{"compound": "orthorhombic AuYSrS3", "space_group": "Cmcm, #63", "method": "PBEsol", "volumetric mass density [g/cm³]": 5.921, "average distance from each atom to its closest neighbor [Å]": 2.596, "unit cell dimension a [Å]": 3.965, "cell parameter along the b axis [Å]": 13.09, "cell length c [Å]": 10.15, "minimum distance from Au to any other atom [Å]": 2.449}
{"compound": "Ti3W5", "space_group": "Im-3m", "method": "r2SCAN", "volumetric mass density [g/cm³]": 13.96, "average distance from each atom to its closest neighbor [Å]": 2.738, "unit cell dimension a [Å]": 6.324, "mean distance d_avg of the 8 nearest atoms from the Ti site [Å]": 2.738}
{"compound": "Gd4SnPTe2", "space_group": "Imma", "system": "C2/m order with 62% unlike pairs", "method": "PBEsol", "volumetric mass density [g/cm³]": 7.745, "average distance from each atom to its closest neighbor [Å]": 3.007, "unit cell dimension a [Å]": 8.557, "cell parameter along the b axis [Å]": 12.11, "cell length c [Å]": 8.557}
{"compound": "orthorhombic AuEu", "space_group": "Cmcm, #63", "method": "PBEsol", "volumetric mass density [g/cm³]": 11.30, "average distance from each atom to its closest neighbor [Å]": 3.012, "unit cell dimension a [Å]": 4.020, "cell parameter along the b axis [Å]": 11.10, "cell length c [Å]": 4.597, "mean distance d_avg of the 9 nearest atoms from the Au site [Å]": 3.085}
{"compound": "orthorhombic Sn3Al3Rh4Ir2", "space_group": "Pmmm, #47", "method": "r2SCAN", "volumetric mass density [g/cm³]": 11.25, "average distance from each atom to its closest neighbor [Å]": 2.658, "unit cell dimension a [Å]": 2.986, "cell parameter along the b axis [Å]": 6.802, "cell length c [Å]": 8.957, "mean distance d_avg of the 8 nearest atoms from the Sn site [Å]": 2.825}
{"compound": "Bi2LaInO6", "space_group": "R3", "method": "HSE06", "volumetric mass density [g/cm³]": 7.891, "average distance from each atom to its closest neighbor [Å]": 2.193, "unit cell dimension a [Å]": 6.081, "cell length c [Å]": 15.13, "mean distance d_avg of the 6 nearest atoms from the In site [Å]": 2.219}
{"compound": "PbSiP2", "space_group": "I-42d", "method": "r2SCAN", "volumetric mass density [g/cm³]": 5.441, "average distance from each atom to its closest neighbor [Å]": 2.428, "unit cell dimension a [Å]": 6.693, "cell length c [Å]": 8.099, "mean distance d_avg of the 4 nearest atoms from the Pb site [Å]": 2.976}
{"compound": "orthorhombic InZn2LaMg", "space_group": "F222, #22", "system": "ordered F222 structure", "method": "PBEsol", "volumetric mass density [g/cm³]": 6.193, "average distance from each atom to its closest neighbor [Å]": 2.717, "unit cell dimension a [Å]": 6.225, "cell parameter along the b axis [Å]": 11.30, "cell length c [Å]": 18.70}
{"compound": "A15 PtMo3", "space_group": "Pm-3n, #223", "system": "(001) biaxial strain, ε = -2%", "method": "r2SCAN", "volumetric mass density [g/cm³]": 13.25, "average distance from each atom to its closest neighbor [Å]": 2.529, "shortest Mo–X distance (X in the first shell) [Å]": 2.424, "first-shell Mo bond distance (max.) [Å]": 3.073, "(001) out-of-plane strain [%]": 1.406}
{"compound": "rhombohedral Hg3BeSTe3", "space_group": "R3m, #160", "method": "r2SCAN", "volumetric mass density [g/cm³]": 7.137, "average distance from each atom to its closest neighbor [Å]": 2.592, "unit cell dimension a [Å]": 4.367, "cell length c [Å]": 43.34, "mean distance d_avg of the 4 nearest atoms from the Be site [Å]": 2.565}
{"compound": "tetragonal Ni3Mn2CoMo6", "space_group": "P4mm, #99", "method": "PBEsol", "volumetric mass density [g/cm³]": 9.856, "average distance from each atom to its closest neighbor [Å]": 2.600, "unit cell dimension a [Å]": 2.604, "cell length c [Å]": 22.88, "mean distance d_avg of the 12 nearest atoms from the Mo site [Å]": 2.635}
{"compound": "tetragonal PdCu5", "space_group": "P4/mmm, #123", "method": "r2SCAN", "volumetric mass density [g/cm³]": 9.725, "average distance from each atom to its closest neighbor [Å]": 2.508, "unit cell dimension a [Å]": 2.688, "cell length c [Å]": 10.02, "mean distance d_avg of the 12 nearest atoms from the Cu site [Å]": 2.572}